Calculated properties

Calculations on the reaction Si-N + H2S → Si-SH + H-N of one molecule with one Si-N bond in non-crystalline SiOCN with 11 atom % H (represented by Si<sub>40</sub>O<sub>40</sub>N<sub>18</sub>C<sub>10</sub>H<sub>14</sub>) (one reaction site chosen for its low-lying saddle point, scissile bond 1.72 Å, target Si with a first shell of 1 O and 3 N, leaving N with 1 H and 2 Si at 116° and 116° to the scissile bond) with r2SCAN on r2SCAN+rVV10 geometries (remark: not checked against measurements; the glass is a bond-switching model) yield an energy of the pre-reaction complex relative to the gas-phase molecule and the bare glass of -0.22 eV.
Calculations on the reaction Ge-S + H2S → Ge-SH + H-S of one molecule with one Ge-S bond in amorphous GeS2 (at one 2.42 Å bond picked for a low product, with the attacked Ge bonded to 2 S, and the leaving S to 2 Ge at an angle of 89° to the bond) with r2SCAN+rVV10 (remark: not checked against measurements; a learned potential made the glass) yield an energy of the pre-reaction complex relative to the gas-phase molecule and the bare glass of 0.38 eV.